Ru(0001) slab with an ordered (2×2) overlayer of O adatoms in threefold hcp positions (¼ monolayer), F atom (bonded to Si, and to Ru of the surface) of intact adsorbed SiMe3F, θ = 0.99 nm⁻² by r2SCAN ΔSCF on r2SCAN+rVV10 geometries (remark: not checked against measurements) => core-level F 1s binding-energy shift (relative to F bonded to Si in gaseous SiMe3F, after adding the adsorbate-free surface's work function) -0.51 eV, initial-state part of the F 1s shift (relative to F bonded to Si in gaseous SiMe3F, after adding the adsorbate-free surface's work function) 2.03 eV, final-state (screening) part of the F 1s shift (relative to F bonded to Si in gaseous SiMe3F, after adding the adsorbate-free surface's work function) -2.54 eV